wurtzite ZnO (space group P63mc), Li on Zn's site next to N on O's site, in its lowest form at each charge by DD-r2SCAN (remark: not checked against measurements) → relaxation volume for q = -1, EF at the VBM -0.8 Å³, trace of the relaxation volume tensor for q = -1, EF at the CBM -3.3 Å³, change in formation energy per unit tensile biaxial strain in the (001) plane for charge state -1 with the Fermi level at the valence band maximum -11 meV/%, strain derivative of the defect formation energy under uniaxial tension along [100], charge state -1, Fermi level at the VBM -3 meV/%
corundum (Al2O3), nearest-neighbor N_O–Zr_Al pair, most stable geometry for each charge state by HSE06 (remark: not checked against measurements) → relaxation volume of the defect with charge 0 12.2 Å³, biaxial strain coefficient of the formation energy, (001) plane, tensile strain positive, charge state q = 0 -342 meV/%, strain derivative of the defect formation energy for uniaxial stress along [100] (tensile strain positive), charge state 0, minimum over defect orientations -123 meV/%, strain sensitivity of the defect formation energy under [100] uniaxial tensile stress, signed maximum over orientations (q = 0) -114 meV/%
rutile GeO2, nearest-neighbor Ga_Ge–Si_Ge pair, most stable geometry for each charge state by HSEsol (remark: not checked against measurements) → relaxation volume of the defect with charge 0 -0.9 Å³
monoclinic HfO2 (space group #14), nearest-neighbor C_O–Lu_Hf pair, most stable geometry for each charge state by r2SCAN (remark: not checked against measurements) → relaxation volume for q = +2, EF at the VBM 1.5 Å³, trace of the relaxation volume tensor for q = +2, EF at the CBM 3.3 Å³
GaAs, nearest-neighbor Sn_Ga–V_As pair, most stable geometry for each charge state by r2SCAN → relaxation volume of the defect with charge 0 -7.9 Å³, minimum dE_f/dε over defect orientations for biaxial tensile strain in the (001) plane, charge state 0 -19 meV/%, largest (most positive or least negative) strain derivative of the formation energy among defect orientations, (001) biaxial tension, q = 0 161 meV/%, strain derivative of the defect formation energy for uniaxial stress along [110] (tensile strain positive), charge state 0, minimum over defect orientations -23 meV/%, strain sensitivity of the defect formation energy under [110] uniaxial tensile stress, signed maximum over orientations (q = 0) 123 meV/%
zincblende ZnS (space group #216), Ag_Zn center, most stable geometry for each charge state by r2SCAN (remark: not checked against measurements) → relaxation volume of the defect with charge 0 6.4 Å³, minimum dE_f/dε over defect orientations for biaxial tensile strain in the (001) plane, charge state 0 -74 meV/%, largest (most positive or least negative) strain derivative of the formation energy among defect orientations, (001) biaxial tension, q = 0 -1 meV/%, strain derivative of the defect formation energy for uniaxial stress along [110] (tensile strain positive), charge state 0, minimum over defect orientations -38 meV/%, strain sensitivity of the defect formation energy under [110] uniaxial tensile stress, signed maximum over orientations (q = 0) 0 meV/%
CaF2 (space group #225), Mg_i center, at the global minimum of its migration energy profile by HSE06 (remark: a rival form or path lies close; not checked against measurements) → relaxation volume for q = +2, EF at the VBM 18.9 Å³, trace of the relaxation volume tensor for q = +2, EF at the CBM 43.2 Å³
wurtzite GaN (space group P63mc), S on N's site next to interstitial N, in its lowest form at each charge by HSE06 (remark: the pair may not be bound; not checked against measurements) → relaxation volume for q = +1, EF at the VBM 20.8 Å³, trace of the relaxation volume tensor for q = +1, EF at the CBM 26.9 Å³, change in formation energy per unit tensile biaxial strain in the (001) plane for charge state +1 with the Fermi level at the valence band maximum -425 meV/%, lowest slope of formation energy vs. tensile strain among defect orientations, uniaxial stress along [100], charge +1, Fermi level at the valence band maximum -218 meV/%, formation energy change per unit tensile strain under [100] uniaxial stress, highest value over orientations, q = +1, EF at the valence band maximum -65 meV/%
θ-TaN (space group #187), Ni_Ta center by r2SCAN (remark: not checked against measurements) → V_rel -2.5 Å³, biaxial strain coefficient of the formation energy, (001) plane, tensile strain positive 16 meV/%, strain derivative of the defect formation energy under uniaxial tension along [100] 6 meV/%
NbAl3 (space group #139), nearest-neighbor N_i–V_Nb pair, D0_22 structure by r2SCAN → point-defect relaxation volume from a 256-site supercell calculation -0.4 Å³, minimum interatomic distance between the defect atom and Al 1.94 Å, distance from the N defect atom to the center of the vacant site 1.78 Å, Bader charge of the N defect atom -2.73 e
Si, nearest-neighbor S_Si–Ni_i pair, most stable geometry for each charge state by DD-r2SCAN → relaxation volume for q = +1, EF at the VBM 6.0 Å³, trace of the relaxation volume tensor for q = +1, EF at the CBM 3.3 Å³, minimum dE_f/dε over defect orientations for biaxial tensile strain in the (001) plane, q = +1, EF at the VBM -79 meV/%, maximum dE_f/dε over defect orientations for biaxial tensile strain in the (001) plane, q = +1, EF at the VBM -2 meV/%, lowest slope of formation energy vs. tensile strain among defect orientations, uniaxial stress along [110], charge +1, Fermi level at the valence band maximum -82 meV/%, formation energy change per unit tensile strain under [110] uniaxial stress, highest value over orientations, q = +1, EF at the valence band maximum 10 meV/%
Si2N2O (space group Cmc21), Al on Si's site next to N on O's site, in its lowest form at each charge by r2SCAN (remark: the pair may not be bound; not checked against measurements) → relaxation volume for q = -2, EF at the VBM 12.9 Å³, trace of the relaxation volume tensor for q = -2, EF at the CBM -8.4 Å³, change in formation energy per unit tensile biaxial strain in the (001) plane for charge state -2 with the Fermi level at the valence band maximum -223 meV/%, strain derivative of the defect formation energy under uniaxial tension along [100], charge state -2, Fermi level at the VBM -148 meV/%